HfZrPd2Cu2In2 in P-4m2 was studied in r2SCAN meta-GGA, where its shear modulus of elasticity equals 43.2 GPa, its E-modulus equals 118 GPa, its Poisson's ratio ν equals 0.36, its volumetric mass density equals 10.3 g/cm^3, its bulk modulus −V(∂P/∂V) equals 144 GPa and its elastic anisotropy index Aᵁ equals 2.8.

VPd6Al in P4/mmm was studied in r2SCAN meta-GGA, where its shear modulus of elasticity equals 69.3 GPa, its E-modulus equals 185 GPa, its Poisson's ratio ν equals 0.33, its volumetric mass density equals 10.3 g/cm^3, its bulk modulus −V(∂P/∂V) equals 185 GPa and its elastic anisotropy index Aᵁ equals 1.4.

Within r2SCAN meta-GGA, Sc2HfTiN4 in P2/m is found to have a shear modulus of elasticity of 188 GPa, an E-modulus of 449 GPa, a Poisson's ratio ν of 0.20, a volumetric mass density of 7.08 g/cm^3, a bulk modulus −V(∂P/∂V) of 246 GPa and an elastic anisotropy index Aᵁ of 0.01.

MnHf(AsO4)2 in I-4m2 was studied in r2SCAN+U, where its shear modulus of elasticity equals 71.7 GPa, its E-modulus equals 188 GPa, its Poisson's ratio ν equals 0.31, its volumetric mass density equals 6.05 g/cm^3, its bulk modulus −V(∂P/∂V) equals 161 GPa and its elastic anisotropy index Aᵁ equals 1.0.